| Crystal | System | Functional | Remark | Result |
|---|---|---|---|---|
| a-Ta2O5 slab with 4.7 surface OH per nm² | reaction Hf(OiPr)4 → Hf(OiPr)3* + OiPr* (Hf(OiPr)4 = tetraisopropoxohafnium), surface cell area 1.27 nm² | ωB97M-V//r2SCAN+rVV10 | r2SCAN+rVV10 missed its lab check on barriers; crowded by its periodic images; one patch of a glass that a learned potential made; the adsorbed molecule has a nearly broken bond; the saddle may be that of another motion; the slab has a lower form | activation barrier (from the adsorbed state) 1.18 eV |
| bare Ru(0001) | reaction HfCp(NMe2)3 → Hf(C5H5)(NMe2)2* + NMe2* (HfCp(NMe2)3 = (cyclopentadienyl)tris(dimethylamido)hafnium) at a full inhibitor layer of HCOOH (bound by HCOOH → CHO2* + ½ H2; 7.6 per nm²), 1.57 nm² cell, gas at 10 Pa | transition-state theory on r2SCAN+rVV10 | not checked against measurements; a structure isn't fully relaxed; from a constrained structure, not a true saddle; the final products' energy is unknown; the inhibitors move aside, over an unknown barrier; with estimated vibrations | log10 of the net rate per site in s⁻¹, ignoring competing reactions (150 °C) -54.6; log10 of the net rate per site in s⁻¹, ignoring competing reactions (250 °C) -45.5; log10 of the net rate per site in s⁻¹, ignoring competing reactions (350 °C) -39.3 |